Calculated properties

* α-CaB₂H₈ [Fddd], V_H× defect (site 1 of 2), 44-atom cell: evGW@r2SCAN calculated E_LUMO − E_HOMO 5.149 eV
* cubic rubidium nickel fluoride, Li_Ni defect, 1 in 6: DFT-HSE06 calculated E_LUMO − E_HOMO 0.486 eV, net magnetic moment of the simulation cell (spin only) 1 μ_B, maximum spin magnetic moment on a single atom 1.769 μ_B
* Ca₃SiO [Imma], Ir_Ca defect (10-fold site), 1 in 18: DFT-HSE06 calculated E_LUMO − E_HOMO 0.000 eV
* Y₂ScIn₃Se₆ [C2/m], Gd_Y defect, 1 in 6: HSE12 (remark: doubtful) calculated E_LUMO − E_HOMO 1.178 eV
* InGaAsSb [P1]: DFT-PBEsol calculated E_LUMO − E_HOMO 0.000 eV
* Hf2TiInN [P4/mmm], neutral Ti vacancy, 30-atom cell: DFT-HSE06 calculated E_LUMO − E_HOMO 0.000 eV
* Ga2AlNP2 [Cm], Zn substituting for Ga (site 1 of 4), 1 in 12: DFT-PBEsol calculated E_LUMO − E_HOMO 0.000 eV
* Rb2SrSn2Se4 [C2/m], P substituting for Se (7-fold site), 1 in 12: DFT-HSE06 calculated E_LUMO − E_HOMO 0.000 eV
* SrMg₂CrN₄ [Pmn2₁], S_N defect (site 1 of 3), 1 in 16: r2SCAN+rVV10 calculated E_LUMO − E_HOMO 0.481 eV
* Sn₂Ge₄SeTe₅ [Pm], Bi_Ge defect (next to 6 Te), 1 in 8: DFT-HSE06 calculated E_LUMO − E_HOMO 0.000 eV
* MgCd₂S₂Te [P3m1]: DFT-PBEsol calculated E_LUMO − E_HOMO 0.141 eV
* SnGe3Si6 [Imm2], P substituting for Si (site 1 of 6), 1 in 18: DFT-r2SCAN calculated E_LUMO − E_HOMO 0.000 eV
* N2S3Cl2, Br substituting for S (site 3 of 3) in a sheet, 1 in 15: DFT-PBEsol calculated E_LUMO − E_HOMO 0.581 eV
* laitakarite (Bi₄Se₃) [R-3m]: HSEsol calculated E_LUMO − E_HOMO 0.000 eV
* In₄Al₃As₄Sb₃ [R3m], V_As× defect (site 1 of 4), 42-atom cell: DFT-HSE06 calculated E_LUMO − E_HOMO 0.000 eV
* ZrSi2C3 [Pmm2], neutral C vacancy (site 3 of 4), 48-atom cell: DFT (LDA) calculated E_LUMO − E_HOMO 0.067 eV